Calculated properties

| formula | space group | case | functional | work function [eV] |
|---|---|---|---|---|
| HfAsP(100) surface | P4/nmm, #129 | slab thickness = 14.3 Å | TASK | 4.07 |